DFT results

r²SCAN molecular dynamics run on HfO2, recoiling O atom, monoclinic baddeleyite structure, axes a < b < c, β = 99°, bonded to 3 Hf, 192-atom cell at 0 K, kicked along [0.28 -0.91 -1], 45° from pointing at a bonded neighbour, on a line that passes 0.3 Å from the O atom 2.5 Å ahead finished: peak kinetic energy of any non-PKA atom (11.9 eV recoil) = 2.2 eV, peak kinetic energy of any non-PKA atom (17.2 eV recoil) = 3.8 eV, peak kinetic energy of any non-PKA atom (20.6 eV recoil) = 5.2 eV, peak kinetic energy of any non-PKA atom (24.8 eV recoil) = 8.0 eV, peak kinetic energy of any non-PKA atom (29.7 eV recoil) = 11.3 eV, peak kinetic energy of any non-PKA atom (35.7 eV recoil) = 15.7 eV